Simulation summary

| formula | space group | method | result |
|---|---|---|---|
| RbMgH2F | P4/mmm | DFT-HSE06 | theoretical widest gap near the Fermi level 3.816 eV; theoretical gap between filled and empty levels 3.816 eV |
| antiperovskite Cr₃NAs | - | DFT-HSE06 | density of states within about 0.2 eV of the Fermi level 0.374 states/eV per atom; spin polarisation near the Fermi level 59.75 %; largest spin moment on one atom 2.985 μB |